Calculated properties

Crystal; Space group; System; Method; Work function Φ [eV]
hexagonal PuRu₃B₂(0001) surface; No. 191; 3 Ru termination above PuB₂; r²SCAN; 4.34